Simulation summary

Ti<sub>3</sub>NbIrCu<sub>5</sub> (#38), under an applied pressure of 8 GPa by GGA-PBEsol → calculated E<sub>gap</sub> 0.00 eV